Calculated properties

4H-silicon carbide, Ti at an interstitial site (Ti(i)), 4H polytype, charge state +2, spin S = 2/2, scattering by free carriers excluded, 1·10²⁰ defects per cm³, 300 K, relaxation-time approx. by HSE06 (partly with r2SCAN force constants) + T-matrix and Boltzmann transport (remark: the same calculation in r2SCAN missed its lab check on dopants that give free carriers; the defect's scattering is probably a little low; leaves out scattering by the defect's spin or reorientation; from a small supercell, whose images affect the defect strongly) → phonon frequency at 50% cumulative lattice thermal conductivity 3.0 THz, phonon mean free path at 50% cumulative thermal conductivity 1300 nm
α-gallium oxide in No. 167, O-site P (P(O)), charge state +5, off-site P (interstitial–vacancy-like), free-carrier scattering neglected, defect concentration 1×10²⁰ cm⁻³, 300 K, RTA by r2SCAN + T-matrix and Boltzmann transport (remark: this method missed its lab check on dopants that give free carriers; the defect's scattering is probably a little low) → phonon frequency at 50% cumulative lattice thermal conductivity 2.0 THz, phonon mean free path at 50% cumulative thermal conductivity 53 nm
aluminum nitride (AlN), Al-site Ni (Ni(Al)), charge state -2, 1 unpaired electron, free-carrier scattering neglected, defect concentration 1 × 10²⁰ cm⁻³, T = 300 K, RTA by HSE06 (partly with r2SCAN force constants) + T-matrix and Boltzmann transport (remark: the same calculation in r2SCAN missed its lab check on dopants that give free carriers; the defect's scattering is probably a little low; leaves out scattering by the defect's spin or reorientation; rough, as an atom is too loosely held to be harmonic) → phonon frequency at 50% cumulative lattice thermal conductivity 4.3 THz, phonon mean free path at 50% cumulative thermal conductivity 170 nm
zinc selenide (ZnSe), Zn-site Ga (Ga(Zn)), charge state +1, free-carrier scattering neglected, defect concentration 1 × 10²⁰ cm⁻³, T = 300 K, RTA by r2SCAN + T-matrix and Boltzmann transport (remark: this method missed its lab check on dopants that give free carriers; the defect's scattering is probably a little low) → phonon frequency at 50% cumulative lattice thermal conductivity 1.4 THz, phonon mean free path at 50% cumulative thermal conductivity 120 nm